- C14H11LiO4 (space group P-1), C-site vacancy (V_C), 2i site, fractional coordinates 0.01, 0.29, 0.78, in equilibrium with the competing phases the host would decompose into: r2SCAN+rVV10 with HSE06 band edges (remark: further charges may be stable) formation energy for EF in the middle of the band gap 0.55 eV
- ordered AlSb0.125As0.875 (space group F-43m), Al-site vacancy (V_Al), 16e site (0.13, 0.13, 0.13): HSE06 (remark: further charges may be stable) ε(−2/−3) − Ev 1.63 eV, Ec − ε(−2/−3) 0.06 eV
- Ca2Zr3O8 (space group C2/m), Al atom occupying a Zr lattice site (Al_Zr), Wyckoff position 2a (0, 0, 0): HSE06 ε(+1/−1) − Ev 1.33 eV, Ec − ε(+1/−1) 4.07 eV
- ErTeI (space group Pmmn): r2SCAN+rVV10 mean atomic volume 37.0 Å^3/atom
- C19H20O (space group Cmc2_1), excess electron self-trapped as a small polaron: r2SCAN+rVV10 trapping energy 0.19 eV, energy level below the conduction band minimum 0.82 eV, distortion energy E_dist 0.63 eV
- SbSe2(11-2) slab (space group C2/m), terminated by SbSe2 over SbSe2, from the bulk band edges: HSE06 valence band maximum below the vacuum level 5.48 eV
- AgBi2InS5 (space group Cmc21), interstitial H: r2SCAN with HSE06 band edges ε(+1/−1) − Ev 1.57 eV, Ec − ε(+1/−1) 0.29 eV
- YNb0.25Ta0.75O4 (space group C2/c), configurationally random alloy: HSE06 band gap from the valence band maximum to the conduction band edge near k = (0.01, 0.11, 0.35) 5.49 eV, band gap from the valence band maximum to the conduction band edge near k = (0, 0.85, 0) 5.52 eV, band gap from the valence band maximum to the conduction band edge near k = (0.77, 0, −0.37) 5.53 eV, band gap from the valence band maximum to the conduction band edge near k = (0.21, 1, −0.29) 5.70 eV
- ordered ZrCuSiAs0.5P0.5(101) slab (space group P4mm), terminated by P over CuSi: r2SCAN workfunction 5.05 eV
- chromium(V) fluoride (space group Pbcm): r2SCAN+U+rVV10 mean atomic volume 12.9 Å^3/atom
- Sc0.75Zr0.25Ni2Sn (space group Fm-3m), configurationally random alloy: r2SCAN mean atomic volume 15.1 Å^3/atom
- Rb2SiF6 (space group Fm-3m), (111) surface, ending in Rb over 3 F, from the bulk band edges: HSE06 valence band maximum below the vacuum level 9.27 eV